Computed values

Compound; System; Method; Remark; Transition-state energy referenced to the vapour-phase reactant [eV]
CH3OH* → CH2OH* + H* step on the (10-15) facet of Ru precovered with 1.2 DMPD per nm²; 1.69 nm² cell, dmpd: 2,4-dimethylpentadienyl; r2SCAN+rVV10//rev-vdW-DF2; "the same calculation in rev-vdW-DF2 missed its lab check on clean surfaces' barriers; any barrier to entering the layer is left out"; -0.53
HCOOH* dissociation to CHOH* + O* on I/Mo(110) with 5.3 I atoms/nm²; 1.12 nm² cell; r2SCAN+rVV10//rev-vdW-DF2; "the same calculation in rev-vdW-DF2 missed its lab check on clean surfaces' barriers; any barrier to entering the layer is left out"; -0.92